Computed values

r2SCAN meta-GGA gives the NbW2(0001) surface (space group P-3m1) (11.0 Å thick film) a surface energy γ of 3.19 J m-2.
r2SCAN+rVV10 predicts that the O4TaTi(001) surface (space group P2/c) (10.0 Å thick film) has a surface energy γ of 1.73 J m-2.